Task: estimate the r2SCAN meta-GGA result for La$_{3}$Au$_{2}$Sn$_{4}$ (space group C2/m).
Answer: atomic volume 28.1 Å³ per atom

Q: What does r2SCAN meta-GGA give for ScPd$_{2}$Al$_{3}$ (space group P6/mmm)?
A: The atomic volume is 16.6 Å³ per atom.

Task: estimate the r2SCAN meta-GGA result for Fe2Sc3B2N3 (space group I4/mmm).
Answer: atomic volume 10.4 Å³ per atom

Q: What does r2SCAN+rVV10 give for C14H11CdClN4S (space group P-1, #2)?
A: The atomic volume is 11.2 Å³ per atom.

Q: What does r2SCAN meta-GGA give for Ni$_{8}$Ir (space group I4/mmm)?
A: The atomic volume is 11.0 Å³ per atom.

Task: estimate the r2SCAN meta-GGA result for K$_{3}$Sr(CO$_{3}$)(PO$_{4}$) (space group P2$_{1}$/m).
Answer: atomic volume 16.1 Å³ per atom

Task: estimate the r2SCAN+rVV10 result for KAu$_{3}$TiSe$_{4}$ (space group P$\bar{4}$3m).
Answer: atomic volume 27.3 Å³ per atom

Task: estimate the r2SCAN+rVV10 result for AuAs$_{3}$Te$_{4}$ (space group I4/mmm).
Answer: atomic volume 24.7 Å³ per atom

Q: What does r2SCAN meta-GGA give for NaSr2 (space group I4/mmm)?
A: The atomic volume is 50.2 Å³ per atom.

Q: What does r2SCAN+rVV10 give for Rb$_{4}$Ce$_{3}$DyS$_{8}$ (space group R$\bar{3}$m)?
A: The atomic volume is 28.9 Å³ per atom.

Task: estimate the r2SCAN meta-GGA result for ScPd$_{6}$Sn$_{2}$ (space group C2/m).
Answer: atomic volume 16.6 Å³ per atom

Task: estimate the r2SCAN meta-GGA result for Nb2FePt9 (space group P4/mmm).
Answer: atomic volume 15.4 Å³ per atom

Q: What does r2SCAN meta-GGA give for Mg$_{14}$FeZn (space group P$\bar{6}$m2)?
A: The atomic volume is 20.9 Å³ per atom.

Task: estimate the r2SCAN+rVV10 result for Tl$_{2}$CuHgI$_{6}$ (space group C2/m).
Answer: atomic volume 37.7 Å³ per atom

Task: estimate the r2SCAN meta-GGA result for MoZn3 (space group P63/mmc).
Answer: atomic volume 14.0 Å³ per atom

Task: estimate the r2SCAN+U+rVV10 result for NaTlFeCl$_{5}$ (space group C2/c).
Answer: atomic volume 28.6 Å³ per atom